NiSi in Pnma, I interstitial (I_i), metastable kick-out configuration, I on an Si site, neighbours 5 Ni and 4 Si, displaced Si forms an Si-on-Ni antisite, Ni relaxed off-lattice, 0.26 Å from nearest ideal Si site
functional: r²SCAN
closest I-Ni contact: 2.42 Å
closest I-Si contact: 2.72 Å